Computed values

orthorhombic CaNb₂O₄(100) covered by hexagonal YCuO₂(112̄0) by r²SCAN+rVV10 with HSE06 band edges => valence band offset (film relative to the substrate) -0.963 eV, conduction band offset (film relative to the substrate) 0.873 eV
Cmcm Nb2B3(010) on P63/mmc InGaO3(10-10) by r²SCAN+rVV10 (remark: this method failed a lab check: work of separation) => interface separation energy 2.36 J m-2
In2Se3-oct/ZrSe₂ heterobilayer by r²SCAN+rVV10 with HSE06 band edges => conduction band offset (top layer relative to the bottom layer) -0.441 eV
TiGe₂/BP(001) interface by r²SCAN with HSE06 band edges (remark: this method failed a lab check: a barrier's change between two contacts on one III–V crystal; this method failed a lab check: a barrier's change between two nitrides or other such compounds on Si or Ge) => Schottky barrier Φn 1.00 eV, Schottky barrier Φp 0.947 eV
hexagonal LaZn₅(0001) deposited on fcc Cu(111) by r²SCAN+rVV10 => interface separation energy 2.95 J m-2, shortest interfacial contact distance 2.32 Å, Φ(film) − Φ(substrate) -0.108 eV
CaC₄O₄ [I4₁/amd, No. 141] by HSE06 hybrid DFT => calculated minimum direct band gap 5.47 eV
AlP0.25Sb0.75/GaSb on GaSb(001) by HSE06 with spin–orbit coupling => conduction band offset (second layer relative to the first layer) -0.0678 eV, valence band offset (first layer relative to the second layer) -0.531 eV, calculated energy gap of the first layer 1.19 eV, calculated energy gap of the second layer 0.589 eV
interface of Ga₀.₆₂₅In₀.₃₇₅P with Al₀.₄₃₇₅In₀.₅₆₂₅P on GaAs(001) by HSE06 with spin–orbit coupling => conduction band offset (second layer relative to the first layer) 0.00264 eV, valence band offset (first layer relative to the second layer) 0.249 eV, calculated energy gap of the first layer 1.95 eV, calculated energy gap of the second layer 2.20 eV
rhombohedral RbPrSe₂(0001) covered by tetragonal BaTe₃(100) by r²SCAN+rVV10 with HSE06 band edges (remark: 4f levels left out) => valence band offset (film relative to the substrate) -0.586 eV, conduction band offset (film relative to the substrate) -1.72 eV
rock-salt MgO(100) covered by hexagonal CdSe(101̄0) by r²SCAN+rVV10 with HSE06 band edges => valence band offset (film relative to the substrate) 0.931 eV, conduction band offset (film relative to the substrate) -4.30 eV
body-centered tetragonal In(001) deposited on tetragonal Sr₂Nb₅O₉(001) by r²SCAN+rVV10 => interface separation energy 0.890 J m-2, shortest interfacial contact distance 3.30 Å, Φ(film) − Φ(substrate) 2.31 eV
tetragonal AlInP₂(100) [zincblende (110)] covered by chalcopyrite MgGeAs₂(110) by r²SCAN+rVV10 with HSE06 band edges => valence band offset (film relative to the substrate) 0.359 eV, conduction band offset (film relative to the substrate) -0.315 eV
Mn5Si3-type Y₅Si₃(101̄0) deposited on rhombohedral Ba₂BiSbO₆(101̄4) by r²SCAN+rVV10 (remark: this method failed a lab check: work of separation) => interface separation energy 3.56 J m-2
orthorhombic Ag₂SO₄(011) covered by perovskite YScO₃(001) by r²SCAN+rVV10 with HSE06 band edges => valence band offset (film relative to the substrate) 0.832 eV, conduction band offset (film relative to the substrate) 3.97 eV
Hf₃Sr on top of amorphous ZrO₂ by r2SCAN meta-GGA (remark: a learned potential made the glass; this method failed a lab check: effective work function on HfO₂) => effective work function (EWF) 3.58 eV
ZrNi₂Al₅(101) surface [I4/mmm, No. 139], spin polarisation off by r2SCAN meta-GGA => surface energy σ 1.82 J m-2